{"compound": "iridium", "space_group": "#225", "system": "pair of oxygen atoms substituting for iridium in off-center positions, 108-site supercell, 2.29 Å apart, on lattice sites 2.72 Å apart, sharing no host neighbours, one O beside 2 Ir, one O beside 3 Ir", "method": "DFT (r2SCAN)", "displacement of O off the lattice site (the lower of its 2 distinct values) [Å]": 1.18, "displacement of O off the lattice site (the higher of its 2 distinct values) [Å]": 1.34}